First-principles data

DFT-PBE run on ThCr2Si2-type BaRu₂As₂, point defect Si_As, substituted fraction x = 1/10 finished: unit cell dimension a = 4.208 angstrom, unit-cell parameter c = 12.18 angstrom, average distance from the dopant site to its 4 nearest neighbors = 2.352 angstrom, volume change per atom = -0.586 %
DFT-r2SCAN run on Cd₅S₃Se₂ [#119] finished: unit cell dimension a = 4.237 angstrom, unit-cell parameter c = 29.85 angstrom
DFT-PBEsol run on BeVMn [#40] finished: unit cell dimension a = 7.273 angstrom, b lattice parameter = 7.679 angstrom, unit-cell parameter c = 4.472 angstrom, theoretical density = 6.111 g/cc, mean nearest-neighbour (NN) spacing = 2.307 angstrom, shortest nearest-neighbor distance = 2.182 angstrom
DFT-PBEsol run on MgY₂S₄ [#141], point defect Ti_Y, substituted fraction x = 1/8 finished: unit cell dimension a = 7.744 angstrom, unit-cell parameter c = 10.92 angstrom, average distance from the dopant site to its 6 nearest neighbors = 2.513 angstrom, volume change per atom = -2.778 %